First-principles data

TiNb2Mo (Immm); r²SCAN; mean atomic volume 17.1 Å³ per atom
CuRhTeO₆ (C2/c, No. 15); r2SCAN+U; ΔEf -0.96 eV/atom
Na₂Cd₂O₃ (P2₁/c, No. 14); r2SCAN + SOC; r²SCAN energy gap with spin-orbit interaction 0.65 eV
Na₃Sc₂InO₆ (C2/m, No. 12); r²SCAN; number of 2p electrons per oxygen atom in filled states 5.1; centre of gravity of the occupied O 2p states with respect to the top of the valence band -1.40 eV
Ni₁₄IrGa (Amm2, No. 38); r²SCAN; total magnetic moment per atom 0.62 μB per atom
InSnSe₂ (R3̄m, No. 166); r2SCAN+rVV10; number of 5s electrons per indium atom in filled states 1.4; centroid of the occupied In 5s PDOS (EF = 0) -4.46 eV; number of 5p electrons per indium atom in filled states 1.4; number of 5s electrons per tin atom in filled states 1.8; centroid of the occupied Sn 5s PDOS (EF = 0) -6.30 eV; number of 5p electrons per tin atom in filled states 1.8
Gd6CrSi2S14 (P1); r2SCAN shifted to the HSE06 gap; static refractive index n(0) 2.54; ion-clamped dielectric constant 6.43; n at 589 nm 2.57; optical birefringence (λ → ∞) 0.053; Δn(589 nm) 0.192; lowest photon energy with direct absorption coefficient α_dir ≥ 1 μm⁻¹ 1.70 eV
YTa₂Ga₂ (I4/mmm, No. 139); r²SCAN; optical reflectivity R at 450 nm 46 %; optical reflectivity R at 550 nm 40 %; optical reflectivity R at 633 nm 42 %; optical reflectivity R at 650 nm 43 %
Ca₂BiScO₆ (P2₁/c, No. 14); r²SCAN; 44 component of the elastic stiffness tensor in Voigt notation 86.3 GPa; 55 component of the elastic stiffness tensor in Voigt notation 70.2 GPa; 66 component of the elastic stiffness tensor in Voigt notation 84.0 GPa; 15 component of the elastic stiffness tensor in Voigt notation -0.4 GPa; 25 component of the elastic stiffness tensor in Voigt notation 1.1 GPa; 35 component of the elastic stiffness tensor in Voigt notation 0.9 GPa
Ba₂MgSn₇ (P4̄m2, No. 115); r²SCAN; ⟨V_Bader⟩(Ba) 32.0 Å^3; ⟨V_Bader⟩(Mg) 10.3 Å^3; ⟨V_Bader⟩(Sn) 36.1 Å^3
LiTlSn₂Br₆ (R3, No. 146); r2SCAN+rVV10; computed energy band gap 2.01 eV
CaSi (P212121); r2SCAN + SOC; SOC-induced valence-band spin splitting 2 meV; spin splitting of the conduction band 1 meV
Ba2CaAu2 (P4/mbm); r²SCAN; bare intraband plasma frequency ħω_p 2.58 eV; smallest eigenvalue of the unscreened plasma frequency tensor 2.49 eV; lowest plasmon energy ħω_pl 3.11 eV; width Δ(ħω) of the transparency band above the plasmon 0.00 eV; localised surface plasmon Q factor (−ε1/ε2) for 633 nm light 0.85; fraction of incident sunlight absorbed by an opaque specimen 37 %
Sc₆CuAs₂ (P6̄2m, No. 189); r²SCAN; imaginary part of the dielectric constant due to interband transitions at 3 eV 9.5; imaginary part of the dielectric constant due to interband transitions at 5 eV 7.5
TiTaMoIr (F-43m); r²SCAN; bulk modulus B 250 GPa
Sr₃TaO₆ (C2/m, No. 12); r²SCAN; ΔEf -2.97 eV/atom
Ba2CuZnFe2F14 (C2/c); r2SCAN+U; G-modulus 22.2 GPa; modulus of elasticity 59.4 GPa; ν 0.34; mass density 4.93 g cm⁻³; bulk modulus 60.3 GPa; elastic anisotropy index Aᵁ 1.1
C₁₆H₂₀CuMo₆N₆O₂₂ (P1̄, No. 2); r2SCAN+rVV10; VB1–VB2 splitting in the spin channel of the VBM 0.95 eV; energy separation between the spin-up and spin-down valence-band maxima 0.63 eV
V₂FePt₆ (P6̄2m, No. 189); r²SCAN; ⟨V_Bader⟩(V) 9.4 Å^3; ⟨V_Bader⟩(Fe) 9.5 Å^3; ⟨V_Bader⟩(Pt) 17.1 Å^3
RbCoInF₆ (C2/c, No. 15); r2SCAN+U; mean atomic volume 17.3 Å³ per atom
SmNiGe₂ (Cmcm, No. 63); r²SCAN; mean Bader charge on samarium atoms 1.56 e; mean Bader charge on nickel atoms -0.52 e; mean Bader charge on germanium atoms -0.52 e
Al₃C (R3̄m, No. 166); r²SCAN; G-modulus 70.7 GPa; modulus of elasticity 178 GPa; ν 0.26; mass density 2.89 g cm⁻³; bulk modulus 123 GPa; elastic anisotropy index Aᵁ 2.9
BaCa₂Si₂ (P2₁/m, No. 11); r²SCAN; mean Bader charge on barium atoms 1.17 e; mean Bader charge on calcium atoms 1.30 e; mean Bader charge on silicon atoms -1.89 e
Ba₃BiFe₂O₈ (P3̄m1, No. 164); r2SCAN+U; ab-plane hole mass 22 m0; mh* (∥ c) 46 m0